Relaxed structures from a DFT study of the reaction O-Ta(OEt)4* + H2O → O-Ta(OH)(OEt)3* + EtOH (co-reactant's ligand exchange; following O-H* + Ta(OEt)5 → O-Ta(OEt)4* + EtOH; the grafted Ta is bonded to one O and one OH of the surface) on α-cristobalite SiO2(101) with 4.9 single silanols per nm²

They can include metastable forms, forms that only their symmetry keeps from distorting, and reference structures, such as a clean host or a free molecule. Many lattices were held, and may come from another functional. Learned potentials proposed many of the starting structures, and made any amorphous part.

A slab (6 C, 31 H, 68 O, 32 Si and 1 Ta atoms), relaxed in r2SCAN+rVV10 with the first 40 atoms held:
138
Lattice="12.8567 0 0 -2.0524 12.6918 0 0 0 27.5" pbc="T T F"
H 7.08 2.814 6
H 3.353 5.987 6
H -0.375 9.16 6
H 8.755 12.333 6
H 1.73 0.184 6.474
H 10.859 3.357 6.474
H 7.132 6.53 6.474
H 3.405 9.703 6.474
O 5.86 1.102 7.332
O 2.133 4.275 7.332
O 11.262 7.448 7.332
O 7.535 10.621 7.332
Si 6.589 2.542 7.355
Si 2.862 5.715 7.355
Si -0.866 8.888 7.355
Si 8.264 12.061 7.355
Si 2.254 0.295 7.843
O 9.267 0.518 7.773
Si 11.383 3.467 7.843
O 5.539 3.691 7.773
Si 7.656 6.64 7.843
O 1.812 6.864 7.773
Si 3.929 9.813 7.843
O 10.941 10.037 7.773
O 0 2.816 7.898
O 9.129 5.989 7.898
O 5.402 9.162 7.898
O 1.675 12.335 7.898
Si 5.232 0.017 8.345
O 2.383 1.84 8.29
Si 1.505 3.19 8.345
O 11.512 5.013 8.29
Si 10.634 6.363 8.345
O 7.785 8.186 8.29
Si 6.907 9.536 8.345
O 4.058 11.358 8.29
O 7.806 2.577 8.414
O 4.078 5.75 8.414
O 0.351 8.923 8.414
O 9.481 12.096 8.414
Si 9.107 1.721 8.85
Si 1.65 8.064 8.846
O 10.408 2.677 8.865
Si 5.377 4.891 8.855
O 6.68 5.847 8.865
O 2.953 9.02 8.868
Si 10.783 11.239 8.852
O -0.773 12.196 8.865
O 5.243 0.681 9.814
O 1.541 3.848 9.814
O 10.631 7 9.83
O 6.918 10.154 9.838
O 8.938 1.132 10.347
O 5.177 4.309 10.348
O 1.436 7.467 10.332
O 10.61 10.664 10.353
O 0.078 2.184 11.21
O 1.785 11.675 11.215
Si 4.576 0.426 11.256
Si 0.866 3.599 11.252
O 9.179 5.385 11.304
Si 9.985 6.789 11.295
O 5.487 8.511 11.322
Si 6.283 9.917 11.3
O 3.549 1.611 11.624
O -0.158 4.802 11.58
O 8.998 8.018 11.647
O 5.267 11.139 11.629
Si 9.437 1.376 11.87
Si 5.667 4.505 11.882
Si 1.94 7.651 11.855
Si -1.743 10.897 11.876
O 10.901 0.758 12.142
O 7.134 3.867 12.099
O 3.411 7.034 12.072
O -0.276 10.27 12.122
O 9.541 2.943 12.222
O 2.069 9.218 12.247
O -1.613 12.469 12.225
O 5.799 6.067 12.264
O 5.77 0.465 12.353
Si 12.451 1.145 12.361
O 2.018 3.611 12.384
Si 8.662 4.293 12.391
O 11.172 6.792 12.395
Si 4.946 7.43 12.417
O 7.452 9.976 12.415
Si 1.28 10.634 12.358
Si -0.382 5.906 12.747
Si 5.044 12.324 12.699
O 8.381 0.595 12.828
Si 3.329 2.743 12.775
O 4.623 3.718 12.839
O 0.901 6.894 12.838
Si 8.799 9.149 12.799
O 10.062 10.156 12.852
O -0.164 1.83 13.821
O 1.636 11.267 13.788
O 8.79 4.882 13.895
O 5.181 7.999 13.908
H 0.749 1.798 14.151
O 2.957 2.074 14.197
H 9.677 5.086 14.217
O -0.711 5.171 14.16
O 4.699 11.674 14.178
H -0.397 4.266 14.274
O 8.656 8.517 14.281
H 2.631 9.122 14.264
H 7.876 7.974 14.443
H 4.482 8.531 14.371
H 6.204 1.882 14.597
H 5.378 11.122 14.591
H 3.602 1.479 14.653
H -0.596 12.28 14.831
O 3.199 9.44 14.979
O 4.848 0.573 15.43
H -0.213 9.893 15.46
Ta 2.684 11.323 15.457
H 10.807 11.567 15.547
C 5.914 1.512 15.589
H 6.1 9.712 15.63
C -1.021 11.874 15.752
H 6.775 0.989 16.022
H 4.637 3.196 16.04
C -0.209 10.688 16.218
C 5.484 2.661 16.474
O 1.143 11.067 16.477
H 6.648 11.195 16.483
H -1.033 12.661 16.511
H 6.313 3.366 16.583
C 6.232 10.191 16.608
O 3.995 11.113 16.805
H 6.975 9.589 17.138
H -0.607 10.271 17.148
H 4.484 9.229 17.432
C 4.929 10.23 17.387
H 5.2 2.298 17.465
H 5.111 10.57 18.412

A slab (6 C, 31 H, 68 O, 32 Si and 1 Ta atoms), relaxed in r2SCAN+rVV10 with the first 40 atoms held:
138
Lattice="12.8567 0 0 -2.0524 12.6918 0 0 0 27.5" pbc="T T F"
H 7.08 2.814 6
H 3.353 5.987 6
H -0.375 9.16 6
H 8.755 12.333 6
H 1.73 0.184 6.474
H 10.859 3.357 6.474
H 7.132 6.53 6.474
H 3.405 9.703 6.474
O 5.86 1.102 7.332
O 2.133 4.275 7.332
O 11.262 7.448 7.332
O 7.535 10.621 7.332
Si 6.589 2.542 7.355
Si 2.862 5.715 7.355
Si -0.866 8.888 7.355
Si 8.264 12.061 7.355
Si 2.254 0.295 7.843
O 9.267 0.518 7.773
Si 11.383 3.467 7.843
O 5.539 3.691 7.773
Si 7.656 6.64 7.843
O 1.812 6.864 7.773
Si 3.929 9.813 7.843
O 10.941 10.037 7.773
O 0 2.816 7.898
O 9.129 5.989 7.898
O 5.402 9.162 7.898
O 1.675 12.335 7.898
Si 5.232 0.017 8.345
O 2.383 1.84 8.29
Si 1.505 3.19 8.345
O 11.512 5.013 8.29
Si 10.634 6.363 8.345
O 7.785 8.186 8.29
Si 6.907 9.536 8.345
O 4.058 11.358 8.29
O 7.806 2.577 8.414
O 4.078 5.75 8.414
O 0.351 8.923 8.414
O 9.481 12.096 8.414
Si 1.65 8.065 8.845
Si 9.107 1.719 8.853
O 10.407 2.677 8.865
Si 5.377 4.891 8.855
O 6.681 5.846 8.865
O 2.953 9.021 8.869
Si 10.781 11.239 8.85
O -0.773 12.194 8.865
O 5.249 0.683 9.813
O 1.534 3.841 9.818
O 10.63 6.997 9.832
O 6.93 10.16 9.833
O 1.441 7.466 10.331
O 10.593 10.662 10.347
O 8.938 1.131 10.352
O 5.174 4.32 10.353
O 0.076 2.177 11.225
O 1.788 11.677 11.2
Si 4.584 0.425 11.257
Si 0.865 3.591 11.259
O 9.198 5.364 11.306
Si 9.99 6.777 11.297
O 5.511 8.489 11.291
Si 6.295 9.903 11.29
O 3.559 1.609 11.628
O -0.155 4.797 11.595
O 5.263 11.111 11.623
O 8.992 7.996 11.656
Si 9.428 1.358 11.882
Si 5.665 4.509 11.888
Si 1.943 7.657 11.853
Si -1.748 10.886 11.866
O 7.133 3.872 12.095
O 3.416 7.048 12.08
O -0.278 10.256 12.081
O 10.897 0.747 12.151
O 9.527 2.923 12.246
O 2.07 9.226 12.241
O -1.616 12.453 12.23
O 5.795 6.067 12.289
Si 1.269 10.639 12.337
O 5.779 0.454 12.353
Si 12.449 1.13 12.371
O 2.021 3.606 12.387
Si 8.663 4.283 12.396
O 11.177 6.792 12.396
Si 4.954 7.44 12.409
O 7.456 9.961 12.412
Si 5.038 12.289 12.701
O 8.373 0.565 12.832
Si 3.333 2.74 12.779
O 4.624 3.718 12.843
Si -0.376 5.909 12.754
O 0.907 6.899 12.837
Si 8.801 9.135 12.802
O 10.069 10.136 12.848
O -0.155 1.801 13.836
O 1.598 11.275 13.77
O 8.783 4.885 13.897
O 5.194 8.076 13.876
H 0.764 1.779 14.148
O 2.963 2.071 14.201
H 9.669 5.086 14.224
O -0.703 5.192 14.175
H 2.631 9.142 14.191
O 4.691 11.574 14.157
H -0.371 4.296 14.311
O 8.665 8.515 14.29
H 5.114 10.711 14.281
H 4.453 8.502 14.381
H 7.882 7.982 14.466
H 3.609 1.465 14.644
H 6.197 1.881 14.611
H 0.014 9.09 14.874
O 3.167 9.43 14.944
H -0.595 11.485 15.284
O 4.84 0.543 15.391
H 11.238 9.225 15.535
Ta 2.626 11.299 15.452
C 5.92 1.46 15.587
C -0.559 9.378 15.76
H 6.781 0.905 15.977
H 4.65 3.112 16.149
C -0.315 10.827 16.117
H 5.633 10.065 16.367
O 1.06 11.061 16.436
C 5.508 2.56 16.539
H -0.276 8.718 16.584
H 6.336 3.263 16.668
O 3.906 11.081 16.82
H -0.895 11.12 16.997
C 5.021 10.329 17.243
H 5.245 2.144 17.515
H 4.661 9.39 17.678
H 6.21 12.041 17.792
C 5.847 11.112 18.239
H 6.71 10.522 18.556
H 5.252 11.36 19.119

A slab (6 C, 31 H, 68 O, 32 Si and 1 Ta atoms), relaxed in r2SCAN+rVV10 with the first 40 atoms held:
138
Lattice="12.8567 0 0 -2.0524 12.6918 0 0 0 27.5" pbc="T T F"
H 7.08 2.814 6
H 3.353 5.987 6
H -0.375 9.16 6
H 8.755 12.333 6
H 1.73 0.184 6.474
H 10.859 3.357 6.474
H 7.132 6.53 6.474
H 3.405 9.703 6.474
O 5.86 1.102 7.332
O 2.133 4.275 7.332
O 11.262 7.448 7.332
O 7.535 10.621 7.332
Si 6.589 2.542 7.355
Si 2.862 5.715 7.355
Si -0.866 8.888 7.355
Si 8.264 12.061 7.355
Si 2.254 0.294 7.843
O 9.266 0.518 7.774
Si 11.383 3.467 7.843
O 5.539 3.691 7.774
Si 7.656 6.64 7.843
O 1.812 6.864 7.774
Si 3.929 9.813 7.843
O 10.942 10.037 7.774
O 0 2.816 7.898
O 9.129 5.989 7.898
O 5.402 9.162 7.898
O 1.675 12.335 7.898
Si 5.232 0.017 8.345
O 2.383 1.84 8.29
Si 1.505 3.19 8.345
O 11.512 5.013 8.29
Si 10.634 6.363 8.345
O 7.785 8.186 8.29
Si 6.907 9.536 8.345
O 4.058 11.358 8.29
O 7.806 2.577 8.414
O 4.078 5.75 8.414
O 0.351 8.923 8.414
O 9.48 12.096 8.414
Si 1.65 8.065 8.846
Si 9.108 1.72 8.851
O 10.408 2.677 8.866
Si 5.377 4.891 8.855
O 6.68 5.847 8.866
O 2.954 9.02 8.87
Si 10.783 11.239 8.852
O -0.773 12.196 8.866
O 5.245 0.681 9.814
O 1.54 3.847 9.816
O 10.631 7.002 9.83
O 6.92 10.155 9.837
O 8.939 1.132 10.349
O 5.176 4.31 10.349
O 1.438 7.466 10.331
O 10.609 10.662 10.351
O 0.078 2.188 11.219
O 1.784 11.679 11.217
Si 4.579 0.427 11.258
Si 0.869 3.602 11.256
O 9.185 5.385 11.306
Si 9.988 6.792 11.295
O 5.491 8.512 11.322
Si 6.286 9.918 11.3
O 3.553 1.613 11.626
O -0.151 4.807 11.589
O 8.997 8.019 11.648
O 5.269 11.14 11.626
Si 9.44 1.376 11.871
Si 5.669 4.506 11.881
Si 1.944 7.655 11.852
Si -1.741 10.896 11.874
O 10.902 0.756 12.145
O 7.137 3.869 12.095
O 3.414 7.036 12.07
O -0.275 10.267 12.119
O 9.543 2.943 12.224
O 2.075 9.223 12.239
O -1.61 12.468 12.22
O 5.802 6.067 12.264
O 5.772 0.463 12.355
Si 12.453 1.142 12.365
O 2.023 3.613 12.386
Si 8.665 4.293 12.391
O 11.176 6.801 12.393
Si 4.949 7.43 12.416
O 7.455 9.978 12.416
Si 1.28 10.635 12.356
Si 5.047 12.322 12.699
O 8.383 0.595 12.829
Si 3.334 2.745 12.777
O 4.627 3.72 12.84
Si -0.378 5.916 12.75
O 0.906 6.903 12.839
Si 8.801 9.151 12.8
O 10.065 10.156 12.852
O -0.159 1.816 13.83
O 1.634 11.263 13.789
O 8.787 4.882 13.896
O 5.184 7.998 13.908
H 0.756 1.788 14.155
O 2.964 2.077 14.201
H 9.674 5.089 14.219
O -0.712 5.193 14.167
O 4.705 11.668 14.178
H -0.378 4.298 14.3
O 8.66 8.519 14.283
H 2.625 9.117 14.258
H 7.883 7.972 14.444
H 4.482 8.527 14.37
H 6.196 1.901 14.629
H 5.385 11.115 14.588
H 3.608 1.478 14.653
H -0.644 12.206 14.834
O 3.194 9.433 14.974
O 4.854 0.564 15.437
H -0.183 9.839 15.482
Ta 2.685 11.315 15.456
C 5.917 1.503 15.613
H 6.103 9.68 15.647
H 10.791 11.467 15.585
C -1.041 11.801 15.768
H 6.784 0.972 16.023
H 4.63 3.161 16.123
C -0.194 10.639 16.234
C 5.486 2.622 16.534
O 1.148 11.056 16.482
H 6.65 11.144 16.528
H -1.058 12.596 16.518
C 6.223 10.142 16.634
H 6.309 3.331 16.655
O 3.998 11.095 16.802
H 6.949 9.527 17.171
H -0.575 10.217 17.17
H 4.445 9.194 17.408
C 4.907 10.189 17.388
H 5.215 2.229 17.517
H 5.073 10.51 18.422

A slab (6 C, 31 H, 68 O, 32 Si and 1 Ta atoms), relaxed in r2SCAN+rVV10 with the first 40 atoms held:
138
Lattice="12.8567 0 0 -2.0524 12.6918 0 0 0 27.5" pbc="T T F"
H 7.08 2.814 6
H 3.353 5.987 6
H -0.375 9.16 6
H 8.755 12.333 6
H 1.73 0.184 6.474
H 10.859 3.357 6.474
H 7.132 6.53 6.474
H 3.405 9.703 6.474
O 5.86 1.102 7.332
O 2.133 4.275 7.332
O 11.262 7.448 7.332
O 7.535 10.621 7.332
Si 6.589 2.542 7.355
Si 2.862 5.715 7.355
Si -0.866 8.888 7.355
Si 8.264 12.061 7.355
Si 2.254 0.295 7.843
O 9.267 0.518 7.773
Si 11.383 3.467 7.843
O 5.539 3.691 7.773
Si 7.656 6.64 7.843
O 1.812 6.864 7.773
Si 3.929 9.813 7.843
O 10.941 10.037 7.773
O 0 2.816 7.898
O 9.129 5.989 7.898
O 5.402 9.162 7.898
O 1.675 12.335 7.898
Si 5.232 0.017 8.345
O 2.383 1.84 8.29
Si 1.505 3.19 8.345
O 11.512 5.013 8.29
Si 10.634 6.363 8.345
O 7.785 8.186 8.29
Si 6.907 9.536 8.345
O 4.058 11.358 8.29
O 7.806 2.577 8.414
O 4.078 5.75 8.414
O 0.351 8.923 8.414
O 9.481 12.096 8.414
Si 9.109 1.722 8.848
Si 10.775 11.238 8.848
O 10.41 2.679 8.863
Si 5.379 4.892 8.852
O 6.68 5.849 8.866
Si 1.648 8.063 8.852
O 2.953 9.017 8.869
O -0.772 12.187 8.868
O 1.562 3.843 9.816
O 10.684 7.015 9.818
O 6.906 10.157 9.837
O 5.248 0.611 9.851
O 8.94 1.154 10.346
O 5.197 4.308 10.349
O 1.432 7.468 10.34
O 10.518 10.672 10.338
O 0.175 2.1 11.188
O 9.198 5.351 11.185
Si 4.645 0.382 11.333
Si 0.904 3.545 11.25
Si 10.007 6.751 11.251
O 5.462 8.551 11.332
Si 6.278 9.956 11.311
O 1.794 11.665 11.366
O -0.162 4.711 11.588
O 9 7.956 11.602
O 3.628 1.6 11.667
O 5.307 11.188 11.672
Si 11.071 10.83 11.848
Si 9.452 1.394 11.864
Si 5.697 4.528 11.874
Si 1.921 7.639 11.873
O -0.322 10.167 11.939
O 10.922 0.764 12.089
O 7.169 3.913 12.113
O 3.398 7.017 12.07
O 9.593 2.967 12.219
O 5.812 6.099 12.234
Si 12.473 1.096 12.339
Si 8.713 4.312 12.337
O 2.035 9.192 12.292
O -1.635 12.386 12.274
O 2.054 3.587 12.386
O 11.162 6.717 12.386
Si 4.922 7.439 12.378
O 7.472 9.938 12.403
Si 1.182 10.567 12.384
O 5.808 0.421 12.452
Si -0.384 5.835 12.733
O 8.406 0.672 12.837
Si 3.389 2.757 12.773
O 4.657 3.757 12.846
O 0.889 6.83 12.831
Si 8.779 9.065 12.763
O 10.062 10.051 12.847
Si 5.123 12.312 12.844
O -0.161 1.829 13.786
O 8.933 5.018 13.796
O 4.997 8.012 13.905
O 1.211 11.12 13.895
H 0.744 1.799 14.133
H 9.838 4.964 14.139
O -0.715 5.089 14.148
O 3.015 2.124 14.229
H -0.449 4.161 14.209
H 8.716 7.397 14.249
H 5.868 8.259 14.244
O 8.481 8.331 14.184
O 5.081 11.712 14.321
H 3.637 1.521 14.648
H 4.395 11.042 14.605
H -1.111 12.292 14.739
H -1.111 8.112 14.844
H 3.689 9.151 14.777
O 3.348 9.981 15.144
H 10.01 10.648 15.48
H 5.823 0.907 15.681
Ta 1.502 10.452 15.696
C -1.223 12.03 15.799
H 9.505 12.311 15.815
H 0.701 6.716 15.902
C -1.118 7.878 15.914
H 11.112 6.994 16.064
O -0.255 11.055 16.1
C 10.231 11.535 16.076
O 1.165 8.677 16.165
H 1.048 0.237 16.395
C 0.281 7.591 16.409
H 11.295 8.722 16.442
C 5.79 0.908 16.774
H 4.32 11.523 16.915
O 2.267 11.706 16.877
H 6.744 1.308 17.127
H 4.989 1.566 17.121
H 10.108 11.288 17.133
C 3.538 12.192 17.292
H 0.286 7.397 17.487
H 3.556 12.171 18.387
